DFT (r2SCAN) predicts that an N vacancy plus F close to the interface between Si3N4 and a polar face of GaN (a-Si3N4/GaN(000-1) N-face, interface 2, 1.4 Å into the a-Si3N4) (remark: one site in one model; shallow levels aren't counted) has an equilibrium charge state with E_F = E_VBM of GaN of 2 e and a thermodynamically stable charge state at E_F = E_CBM in GaN of 0.00 e.
TASK predicts that an N vacancy with added H near the interface of SiO2 on the polar faces of GaN (5.9 Å into the GaN from interface 2, the N face, (000-1), of GaN against SiO2) (remark: one site in one model; shallow levels aren't counted; the passivant doesn't stay bonded at the defect) has an equilibrium charge state with E_F = E_VBM of GaN of 2 e and a thermodynamically stable charge state at E_F = E_CBM in GaN of 0.00 e.
HISS gives a missing nitrogen atom with 2 added hydrogen atoms near the GaN(0001)/Al2O3 interface (0.9 Å inside GaN from interface 2, Al2O3/GaN on the (000-1) N face) (remark: one site in one model; shallow levels aren't counted; the passivant doesn't stay bonded at the defect; includes a wider rearrangement of the stack; the defect moves or rebonds away from this site) an equilibrium charge state with E_F = E_VBM of GaN of 5 e and a thermodynamically stable charge state at E_F = E_CBM in GaN of -1 e.